With r2SCAN+SOC, we obtain for Pt8Ga (space group I4/mmm) a D(E) averaged from about 0.2 eV below to about 0.2 eV above EF of 0.936 states/eV per atom.
Calculations on Co2PdNi2(10-11) (space group R-3m) (8.8-Å-thick slab) with GGA-PBEsol yield a D(E) averaged from about 0.2 eV below to about 0.2 eV above EF of 1.329 states/eV per atom, a spin polarization ratio near the Fermi energy of -70.07 % and a largest local magnetic moment (spin contribution) of 1.906 μB.
Calculations on CaZn (space group R-3m) with HSEsol yield a D(E) averaged from about 0.2 eV below to about 0.2 eV above EF of 0.621 states/eV per atom and a mean Fermi velocity ⟨vF⟩ of 5.995 10⁵ m/s.
With GGA-PBEsol, we obtain for Pd4Cu5(100) (space group I4/mmm) (8.0-Å-thick slab) a D(E) averaged from about 0.2 eV below to about 0.2 eV above EF of 0.707 states/eV per atom.
With HSE, we obtain for Ta5W2(0001) (space group R-3m) (6.5-Å-thick slab) a D(E) averaged from about 0.2 eV below to about 0.2 eV above EF of 0.965 states/eV per atom.
Calculations on Co8Cu(001) (space group I4/mmm) (7.0-Å-thick slab) with HSE (remark: doubtful: the cells may be in different spin or electronic states, so their differences needn't come from the stated change) yield a D(E) averaged from about 0.2 eV below to about 0.2 eV above EF of 0.171 states/eV per atom, a spin polarization ratio near the Fermi energy of 26.82 % and a largest local magnetic moment (spin contribution) of 2.288 μB.
With DFT-LDA, we obtain for the (110) surface of Co3Zn (space group P4/mmm) (8.9 Å film) a D(E) averaged from about 0.2 eV below to about 0.2 eV above EF of 1.342 states/eV per atom, a spin polarization ratio near the Fermi energy of -67.85 % and a largest local magnetic moment (spin contribution) of 1.797 μB.
Calculations on AlB2(10-11) (space group P6/mmm) (10.2-Å-thick slab) with r²SCAN yield a D(E) averaged from about 0.2 eV below to about 0.2 eV above EF of 0.085 states/eV per atom.
With WC, we obtain for a slab model of the (100) surface of ZrIn3 (thickness t ≈ 11 Å) a D(E) averaged from about 0.2 eV below to about 0.2 eV above EF of 0.739 states/eV per atom.
Calculations on Ti4N3(100) (space group I4/mmm) (10.4-Å-thick slab) with r2SCAN+D3(BJ) yield a D(E) averaged from about 0.2 eV below to about 0.2 eV above EF of 0.569 states/eV per atom.
With r2SCAN+rVV10, we obtain for a sheet of SbSe2 (space group R-3m) (1 layer) a D(E) averaged from about 0.2 eV below to about 0.2 eV above EF of 0.645 states/eV per atom.
Calculations on Sc3Ru2Ir(10-10) (space group P-3m1) (3.9-Å-thick slab) with HSE yield a D(E) averaged from about 0.2 eV below to about 0.2 eV above EF of 0.419 states/eV per atom.
Calculations on CoPt2(110) (space group I4/mmm) (3.8-Å-thick slab) with r²SCAN yield a D(E) averaged from about 0.2 eV below to about 0.2 eV above EF of 0.885 states/eV per atom, a spin polarization ratio near the Fermi energy of -49.11 % and a largest local magnetic moment (spin contribution) of 2.347 μB.
With GGA-PBEsol, we obtain for Sc4RhPd2Ga(10-10) (space group R-3m) (6.7-Å-thick slab) a D(E) averaged from about 0.2 eV below to about 0.2 eV above EF of 0.781 states/eV per atom.
Calculations on BaY3Ru(10-10) (space group P6_3/mmc) (13.4-Å-thick slab) with r²SCAN yield a D(E) averaged from about 0.2 eV below to about 0.2 eV above EF of 1.168 states/eV per atom.
Calculations on a slab model of the (0001) surface of CaAu3Zn3 (film thickness ~10 Å, plane indexed on the ordered lattice, Ba replacing the outermost Ca atoms) with HSE yield a D(E) averaged from about 0.2 eV below to about 0.2 eV above EF of 0.299 states/eV per atom.
Calculations on IrRhAl2(110) (space group Fm-3m) (10.5-Å-thick slab) with BEEF-vdW yield a D(E) averaged from about 0.2 eV below to about 0.2 eV above EF of 0.407 states/eV per atom.
Calculations on Mo2Ru4CuAl (space group R-3m) with BEEF-vdW yield a D(E) averaged from about 0.2 eV below to about 0.2 eV above EF of 0.291 states/eV per atom.
With HISS, we obtain for Sc3Pt2In(101) (space group P4/mmm) (12.6-Å-thick slab) a D(E) averaged from about 0.2 eV below to about 0.2 eV above EF of 0.376 states/eV per atom.
With HSE, we obtain for the (110) surface of RhCo4Ga5 (space group P4/mmm) (8.2 Å film) a D(E) averaged from about 0.2 eV below to about 0.2 eV above EF of 0.202 states/eV per atom, a spin polarization ratio near the Fermi energy of 4.06 % and a largest local magnetic moment (spin contribution) of 1.804 μB.
With r2SCAN+SOC, we obtain for ordered Zr0.75Ti0.25Rh(110) (space group P4/mmm) (11.0-Å-thick slab) a D(E) averaged from about 0.2 eV below to about 0.2 eV above EF of 0.813 states/eV per atom.
With WC, we obtain for the (010) surface of Fe2CoNi3 (space group Cmmm) (20.9 Å film) a D(E) averaged from about 0.2 eV below to about 0.2 eV above EF of 0.793 states/eV per atom, a spin polarization ratio near the Fermi energy of -60.83 % and a largest local magnetic moment (spin contribution) of 3.081 μB.
With HISS, we obtain for Mg4Au3In(10-10) (space group R-3m) (4.1-Å-thick slab) a D(E) averaged from about 0.2 eV below to about 0.2 eV above EF of 0.382 states/eV per atom.
Calculations on a slab model of the (001) surface of Mg2ZnO3 (film thickness ~13 Å, {100}-oriented with respect to the parent cubic axes, Cu in place of the outermost Zn) with DFT-LDA yield a D(E) averaged from about 0.2 eV below to about 0.2 eV above EF of 0.402 states/eV per atom.
Calculations on Sc3Pt2Al(100) (space group Immm) (5.3-Å-thick slab) with HSE yield a D(E) averaged from about 0.2 eV below to about 0.2 eV above EF of 0.437 states/eV per atom.
Calculations on SrPd2P4 (space group I4/mmm) with HSE yield a D(E) averaged from about 0.2 eV below to about 0.2 eV above EF of 0.076 states/eV per atom.
Calculations on the (101) surface of Sc4Zn (space group I4/mmm) (9.6 Å film) with GAM yield a D(E) averaged from about 0.2 eV below to about 0.2 eV above EF of 1.624 states/eV per atom.
With r²SCAN, we obtain for Hf2TiC2(001) (space group C2/m) (17.6-Å-thick slab) a D(E) averaged from about 0.2 eV below to about 0.2 eV above EF of 0.408 states/eV per atom.
With HSE, we obtain for the (110) surface of Hf4TiN5 (space group I4/m) (10.0 Å film) a D(E) averaged from about 0.2 eV below to about 0.2 eV above EF of 0.299 states/eV per atom.
Calculations on RhAuIn4 (space group P4/mmm) with HSE yield a D(E) averaged from about 0.2 eV below to about 0.2 eV above EF of 0.378 states/eV per atom.
With HSE, we obtain for the (11-20) surface of ZrTa2NbN4 (space group P-6m2) (7.5 Å film) a D(E) averaged from about 0.2 eV below to about 0.2 eV above EF of 0.430 states/eV per atom.
With GGA-PBEsol, we obtain for a slab model of the (11-20) surface of BaAuGa2 (film thickness ~9 Å, plane indexed on the ordered lattice, In replacing the outermost Ga atoms) a D(E) averaged from about 0.2 eV below to about 0.2 eV above EF of 0.626 states/eV per atom.